When one Re atom on free-standing monolayer h-BN with a four-atom hole (one N and its three neighbours) whose 6 rim atoms are replaced by O is calculated with r2SCAN+rVV10 (remark: this method missed its lab check), the adsorption energy at the most stable site relative to bulk Re, negative if more stable than the bulk is 7.64 eV, the E_TS for penetration vs. bulk Re is 9.03 eV, the ΔE_min (ref. adatom on pristine sheet) is -0.10 eV and the energy at the top of the pass-through path measured from the adatom state on the pristine monolayer is 1.29 eV.